With PBEsol0, we obtain for Cd2PbS2Se in P1, #1 a calculated E_gap of 2.14 eV.
Calculations on Mo3Rh5 in Amm2 with HISS+SOC yield an average volume per atom of 13.9 A^3/atom.
With rev-vdW-DF2, we obtain for AlB3N4 in Cm, #8 (under uniaxial strain of +1.6% in the [100] direction, other dimensions fixed) a strain energy of 1.265 meV per atom and a uniaxial stress (+ tensile, − compressive) of 2.994 GPa.
With rev-vdW-DF2, we obtain for Sn2Pb2STe2Se in Pm, #6 an average volume per atom of 32.3 A^3/atom.
With CAM-B3LYP, we obtain for Mg4ZnSSeTe3 in Cm a calculated E_gap of 5.02 eV.
Calculations on SiGe3 in R3m, #160 (+3% isotropic strain within the (0001) plane) with r2SCAN50 yield an average volume per atom of 22.5 A^3/atom.
With DFT (PBEsol), we obtain for the zirconium tantalum niobium germanide Zr2TaNbGe2 in Immm, #71 ((001)-plane biaxial strain: +3%, cell clamped out of plane) a DOS near E_F (about ±0.2 eV) of 0.522 states/eV per atom, a strain energy of 36.19 meV per atom and an avg. in-plane stress (+ = tension) of 9.764 GPa.
With DFT-LDA, we obtain for the cesium rubidium sulfide CsRbS2 in Imm2, #44 a calculated E_gap of 1.52 eV.
Calculations on Bi3Sb2Te in P-3m1, #164 with r2SCAN meta-GGA yield a cell parameter a of 4.489 Å, a c of 11.21 Å, a crystallographic density D_x of 8.475 g cm⁻³ and a mean nearest-neighbour distance of 3.163 Å.
With DFT (PBEsol), we obtain for the rubidium potassium gold antimonide RbK4AuSb2 in R-3m, #166 (remark: without LO-TO splitting) a top zone-centre optical mode of 171 cm^-1.
Calculations on intermetallic WPt2Ni in I4/mmm, #139 with DFT (PBEsol) yield a minimum optical phonon frequency ω_min at the Γ point (imaginary modes negative) of 119.3 cm^-1.
Calculations on intermetallic SrMgAl4 in P6/mmm, #191 with MS1 yield an enthalpy of formation of -0.17 eV per atom.